Computed values

compound, symmetry, system, functional, average nearest-neighbor distance [Å], height difference Δz between the highest and lowest atoms [Å], unit cell dimension a [Å], unit-cell parameter b [Å]
GeBiSbTe4, P2_1/m, "atomically thin sheet, 1-layer slab", rev-vdW-DF2, 2.983, 11.01, 4.299, 7.459